Simulation summary

Q: What does r2SCAN give for Ba2Pt3SbO12 (R-3m)?
A: The computed full band gap of the gapped spin channel is 2.34 eV.

Q: What does r2SCAN give for Bi6Ti3RuO18 (No. 1)?
A: The computed full band gap of the gapped spin channel is 1.04 eV.

Task: estimate the r2SCAN result for TlNiPuS3 (No. 63).
Answer: computed full band gap of the gapped spin channel 1.96 eV

Task: estimate the r²SCAN+rVV10 result for Cs2AgMnSe4 (No. 70).
Answer: computed full band gap of the gapped spin channel 1.47 eV

Task: estimate the r²SCAN+rVV10 result for Rb5As2I2 (No. 64).
Answer: computed full band gap of the gapped spin channel 1.69 eV

Task: estimate the r²SCAN+U result for LaZnNiFeO6 (Cm).
Answer: computed full band gap of the gapped spin channel 1.95 eV

Q: What does r2SCAN give for Ba2ZnSbO6 (No. 225)?
A: The computed full band gap of the gapped spin channel is 2.81 eV.

Task: estimate the r2SCAN result for Cs5Eu2F13 (No. 12).
Answer: computed full band gap of the gapped spin channel 4.14 eV

Q: What does r2SCAN give for Sr2(CO3)2Cl (No. 12)?
A: The computed full band gap of the gapped spin channel is 6.20 eV.

Q: What does r²SCAN+rVV10 give for PuBr2 (No. 186)?
A: The computed full band gap of the gapped spin channel is 4.38 eV.

Task: estimate the r2SCAN result for LiPu4O12 (No. 12).
Answer: computed full band gap of the gapped spin channel 2.19 eV

Q: What does r²SCAN+U give for Cu3Ni2RhO6 (No. 12)?
A: The computed full band gap of the gapped spin channel is 2.18 eV.

Task: estimate the r2SCAN result for Cu3RuCl2F6 (No. 12).
Answer: computed full band gap of the gapped spin channel 2.35 eV

Q: What does r²SCAN+U give for MgNi2SbO6 (No. 146)?
A: The computed full band gap of the gapped spin channel is 3.85 eV.

Q: What does r2SCAN give for CmCuZnP2 (P3m1)?
A: The computed full band gap of the gapped spin channel is 0.92 eV.

Task: estimate the r2SCAN result for Na5Cd3F12 (No. 189).
Answer: computed full band gap of the gapped spin channel 5.14 eV